Computed values

Formula	Case	Method	Shortest bond from adsorbate N to surface Zr [Å]
NH2 adsorbed on bare ZrN(100)	coverage 0.73 per nm², intact	vdW-DF2	2.43